DFT results

At the DFT (LDA) level, Sc2O (I41/amd) (compare: mixture) shows a calculated LDA band gap of 0.00 eV.